Calculated properties

Crystal & Case & Theory & Remark & Result \\
\hline
a-Si$_{3}$N$_{4}$ with 4.3 NH$_{2}$/nm² and 4.3 NH/nm² & tetrakis(dimethylamido)hafnium adsorbed on a full inhibitor layer of butylamine (bound by BuNH2 → C4H11N*; 1.7 per nm²), less one molecule per cell,, lateral cell area 1.16 nm², under 10 Pa of gas & transition-state theory on HSE06-D3(BJ)//r2SCAN+rVV10 & not checked against measurements; one patch of a glass that a learned potential made; the slab has a lower form; with estimated vibrations & log10(θ) at adsorption-desorption equilibrium for the intact molecule, 250 °C, reactions ignored -5.3 \\
bare Ru(0001) & HfCl4 adsorbed on a full inhibitor layer of hexafluoroacetylacetone (enol) (bound by Hhfac → C5HO2F6* + ½ H2; 2.5 per nm²), 1.57 nm² cell, gas at 10 Pa & transition-state theory on r2SCAN+rVV10 & not checked against measurements; with estimated vibrations & log10(θ) at adsorption-desorption equilibrium for the intact molecule, 250 °C, reactions ignored -9.4 \\
non-crystalline SiO$_{2}$ with 4.1 surface OH groups per square nanometer & MoO2Cl2 adsorbed on a full inhibitor layer of acetic acid (bound by AcOH + OH* → C2H3O2* + H2O; 3.4 per nm²), lateral cell area 1.45 nm², under 10 Pa of gas & transition-state theory on r2SCAN+rVV10 & not checked against measurements; one patch of a glass that a learned potential made; the slab has a lower form; with estimated vibrations & log10(θ) at adsorption-desorption equilibrium for the intact molecule, 400 °C, reactions ignored -7.8 \\
clean (110) facet of W & CF3COOH adsorbed, lateral cell area 1.13 nm², under 10 Pa of gas & transition-state theory on optB88-vdW//r2SCAN+rVV10 & not checked against measurements & log10(θ) at adsorption-desorption equilibrium for the intact molecule, 250 °C, reactions ignored 0.0 \\